Computed values

Crystal	Space group	Case	Functional	Remark	Result
CoCp2 adsorbed on amorphous SiO2 with 4.1 Si-CH3 per nm²	-	adsorbed as the whole molecule, 0.69 per square nanometre	r2SCAN+rVV10	one small patch, and a learned potential made the glass	surface distortion energy 0.01 eV; deformation energy of the adsorbate 0.00 eV; interaction term of the adsorption energy, with adsorbate and surface in their deformed geometries -0.52 eV; nonlocal correlation contribution to the adsorption energy (dispersion) -0.34 eV
non-crystalline InGaZnO4 formed by cooling at 3 kelvin per picosecond	-	O atom (of a hydroxyl; neighbours Zn at 1.94 Å (which has 5 O), In at 2.41 Å (5 O); H at 0.971 Å; 0.97 Å from the defect) at interstitial H (charge -1; as a hydroxyl; nearest metals Zn at 2.3 Å, Ga at 2.3 Å, In at 2.5 Å, Ga at 2.8 Å and In at 2.8 Å)	DFT-r2SCAN	not checked against measurements; a learned potential made the glass; it may ionize in a larger cell; metals trap two of the electrons, and in HSE06 such forms are almost never as stable as charge +1; without the cell's charged background, about 0.2 eV higher per unit of positive charge; with the core hole its sign may differ	O 1s BE shift (initial state only) vs. mean O BE of the defect-free film -0.01 eV; initial-state oxygen 1s core-electron binding energy minus that of the same atom without the defect 0.11 eV
Sc2RuIn	P4/mmm, tetragonal	(110) single crystal, in-plane transport perpendicular to [1-10], fully diffuse surface scattering (p = 0)	r2SCAN + a Boltzmann size-effect model	not checked against measurements; its bulk resistivity comes from a calculation that missed its lab check	electrical resistivity as a 5 nm thin film at 295 K 15.1 uOhm cm; electrical resistivity as a 10 nm thin film at 295 K 11.9 uOhm cm; electrical resistivity as a 20 nm thin film at 295 K 10.3 uOhm cm
CHC(C)CHCHC(ads) on NiSi2(111) with Si termination	-	-	rev-vdW-DF2	this method missed its lab check; the surface itself rearranges	energy of formation from CH4(g) and H2(g) 8.89 eV
gaseous Si(NH2)4	-	name: tetraaminosilane	binary-encounter-Bethe (BEB) theory on Hartree-Fock orbitals with an ωB97M-V threshold	not checked against measurements	Maxwellian electron-impact ionization rate coefficient at T_e = 2 eV 4.3e-16 m³/s; Maxwellian electron-impact ionization rate coefficient at T_e = 3 eV 3.1e-15 m³/s; Maxwellian electron-impact ionization rate coefficient at T_e = 5 eV 1.8e-14 m³/s; Maxwellian electron-impact ionization rate coefficient at T_e = 10 eV 9.1e-14 m³/s
reaction Ti(NH2)CpCl3* → TiCp(NH)Cl3* + H* on N/Ti-terminated TiN(100)	-	-	harmonic transition-state theory on RPBE//rev-vdW-DF2	-	base-10 logarithm of the forward reaction rate constant in s⁻¹ at 200 °C -1.9; base-10 logarithm of the forward reaction rate constant in s⁻¹ at 300 °C 0.7; base-10 logarithm of the forward reaction rate constant in s⁻¹ at 400 °C 2.5; log10 of the site-normalized backward rate constant in s⁻¹ at unit coverages, 300 °C 6.0
amorphous Si3N4 with 4.3 NH2 and 4.3 NH per nm²	-	reaction N-H* + Hf(NMe2)4 → N-Hf(NMe2)3* + HNMe2 (Hf(NMe2)4 = tetrakis(dimethylamido)hafnium) at a full inhibitor layer of methanesulfonic acid (bound by MeSO3H + NH2* → CH3SO3* + NH3; 3.4 per nm²), less one molecule per cell,, 1.16 nm² cell, gas at 10 Pa	transition-state theory on optB88-vdW//r2SCAN+rVV10	not checked against measurements; its edge-sharing tetrahedra may be unusually reactive; one patch of a glass that a learned potential made; the slab has a lower form; with estimated vibrations	log10 of the net rate per site in s⁻¹ at 150 °C, for this reaction in the absence of competing ones -10.7; log10 of the net rate per site in s⁻¹ at 250 °C, for this reaction in the absence of competing ones -10.1; log10 of the net rate per site in s⁻¹ at 350 °C, for this reaction in the absence of competing ones -9.7
aqueous cleavage of the Si-O bond of Si(CH3)3-OSi(OH)3 (a cluster model of a silylated oxide or low-k film) by acid hydrolysis with H3O⁺	-	direct mechanism with no adduct intermediate, 3 additional explicit waters, etchant concentration 1 mol/L	DLPNO-CCSD(T)/CBS//B3LYP-D4 plus ωB97M-V/SMD solvation	this method missed its lab check; probably too high, as the hydronium must stay beside the bond	Gibbs energy of activation at 25 °C taken as the largest increase from the reactants or any preceding minimum 100.8 kJ mol⁻¹; common logarithm of the transition-state theory (TST) rate per bond per second in 1 molar etchant at 25 °C -4.9
loss of NH2 from gas-phase ZrCl2(NH2)2⁺ to form ZrCl2(NH2)⁺	-	-	ωB97M-V//ωB97X-D3(BJ)	not checked against measurements	dissociation energy at 0 K 2.19 eV
reaction in which Cl2 in water oxidizes the gallium–phosphorus bond of the GaP model cluster Ga(OH)2(H2O)-PH2	-	3 extra explicit H2O, [etchant] = 1 M, multistep oxidation pathway	LC-ωPBE-D3(BJ)/SMD//B3LYP-D4	this method missed its lab check; in ωB97M-V/SMD it lies below a neighboring minimum, so is no barrier from that side; the vibrations don't confirm a saddle; includes the metal's uptake of water; the metal may hold too few waters	Gibbs energy of the third transition state relative to the separated reactants (Ga-Cl forms and P-Cl breaks, 25 °C) -243.1 kJ/mol
gas-phase bond fission B2H6 → 2 BH3	-	-	B2GP-PLYP-D3(BJ)//ωB97X-D3(BJ)	not checked against measurements	bond dissociation energy (BDE) at 0 K 1.52 eV
the aqueous half-reaction [Ru(OH)3(H2O)3] + H⁺ + e⁻ ⇌ [Ru(OH)2(H2O)4]	-	-	ωB97M-V/SMD//B3LYP-D4 with 12 explicit outer waters	the method's mean absolute error on like measurements is 0.19 V	E°_red (vs. SHE) -0.07 V
pristine m-WO3(001)	-	ordered monolayer of the phosphonic acid C10H6F17O3P (R-PO(OH)2 → RPO3H* + H*, R = 1H,1H,2H,2H-perfluorodecyl, H* on a surface anion)	optB88-vdW on rev-vdW-DF2 geometries	not checked against measurements; a small difference, which magnifies errors; at one density or more, protons moved, so the layer isn't quite the equation's product	reaction energy ΔE_r per molecule inserted into the monolayer (from 1.84 to 3.69 molecules/nm², negative if downhill) -3.3 eV
F in place of one Si atom in the top plane of the Mo/Si-terminated tetragonal MoSi2(110) surface	-	F relaxes off the site	rev-vdW-DF2	this method missed its lab check on pure metals	formation energy of substitutional F on the Si site relative to HF(g) − 1/2 H2(g) and Si(s) 0.07 eV; segregation energy E_seg with respect to the same type of site at a depth of 4.5 Å (negative if this site is favoured) -3.23 eV
HfPtAl	P-62c, hexagonal	r2SCAN-relaxed structure	HSE06 + Boltzmann transport with a constant mean free path	the same calculation in r2SCAN missed its lab check; so anisotropic that a polycrystal's value can lie far from the mean	ordinary low-field Hall coefficient R_H for B ∥ a at 295 K (negative for electrons) 3.47 ×10⁻¹⁰ m³/C; 295 K low-field ordinary Hall coefficient (B along c, electrons negative, holes positive) 21.8 ×10⁻¹⁰ m³/C; directional mean of the ordinary Hall coefficient for ω_cτ ≪ 1 at 295 K (R_H < 0 for electrons) 9.60 ×10⁻¹⁰ m³/C
OH-terminated amorphous Ta2O5 (4.7 OH nm⁻²)	-	reaction Hf(NMe2)4 → HfC8H24N4(H2)* (in which the surface's O-H bond parts, with what it took from the surface in brackets; Hf(NMe2)4 = tetrakis(dimethylamido)hafnium) at a full inhibitor layer of trimethoxy(propyl)silane (bound by Si(nPr)(OMe)3 + H* → SiC5H13O2* + CH4O; 1.6 per nm²), 1.27 nm² surface unit cell, gas-phase pressure of 10 Pa	transition-state theory on r2SCAN+rVV10	not checked against measurements; from a constrained structure, not a true saddle; one patch of a glass that a learned potential made; the slab has a lower form; the top may be a constrained point on the way into the layer; with estimated vibrations	log10 of the attempt frequency for reaction from the adsorbed state in s⁻¹ at 250 °C 8.5; log k (base 10, k in s⁻¹) for the surface reaction from the adsorbed state at 250 °C -0.8
fcc Cu(111) under a graphene monolayer	-	surface unit cell of area 89 Å²	LAK + Boltzmann transport	the same calculation in r2SCAN missed its lab check; the layer has no moiré or disorder to scatter from	surface diffuseness 1 − p (0 = fully specular) 0.203; dρ/d(1/t) per surface in the thick-film limit 2.38 μΩ cm nm
bixbyite diindium trioxide	Ia-3, cubic	Cr_In, charge 0, spin 3/2, on the In site with 6 O at a mean 2.18 Å, about S6 symmetry, nucleus: Cr with 6 O at 2.05 Å, part of the defect and with the most spin	DFT-HSE06	not checked against measurements	⁵³Cr quadrupole coupling constant -3.96 MHz; nuclear quadrupole coupling asymmetry η 0.00
Σ3 [1-10]((11-1)/(-1-15)) asymmetric tilt GB of fcc Rh	-	-	DFT-PBEsol	not checked against measurements	ideal work of separation 4.00 J/m²
Cu(100) surface carrying 11.8 adsorbed nitrogen atoms per nm², with no termination before adsorption	-	reaction N(g) → N(surface), 1.01 nm² surface cell	rev-vdW-DF2//r2SCAN+rVV10	r2SCAN+rVV10 missed its lab check; the slab may be too thin	mean energy of reaction for building up this coverage from zero -4.32 eV
gas-phase dissociative electron attachment e⁻ + AlH3(NEtMe2) → AlH2(NEtMe2)⁻ + H	-	-	ωB97M-V//ωB97X-D3(BJ)	not checked against measurements	0 K thermochemical threshold energy 3.46 eV
F-43m SiGe host with gallium incorporated at 3.12% of the germanium lattice positions (7.3×10²⁰ cm⁻³)	-	atomically ordered alloy, neutral dopants on a regular lattice, r2SCAN cell of the dopant-free crystal, SOC off	TASK on r2SCAN geometries	not checked against measurements	doped-to-undoped band velocity ratio at the Fermi surface, corrected for supercell band folding 1; Fermi-surface spectral weight of the unfolded band 94 %; projection of the band onto Ga atoms at the Fermi surface 4.3 %; site-projected band weight at the Fermi surface (replaced atom, before doping) 1.9 %
Si(NH2)3(NHSiH3) + H3PO4 reaction leading to NH3 + Si(NH2)2(NHSiH3)(OP(O)(OH)2) in an aqueous medium	-	1 M undissociated species in pure water, implicit solvent only	ωB97M-V/SMD//B3LYP-D4	checked against only a few measurements	ΔG at 25 °C -78.1 kJ mol⁻¹; electronic energy of reaction -94.5 kJ mol⁻¹
I transfer to the surface, SiI3OC(CH3)(CHC(CH3)(O))* → SiI2OC(CH3)(CHC(CH3)(O))* + I*, on Si-terminated CoSi2(111)	-	-	r2SCAN+rVV10//rev-vdW-DF2	not checked against measurements; a lower, chelated state may have been missed	surface reaction energy ΔE, each adsorbate in its own cell -1.86 eV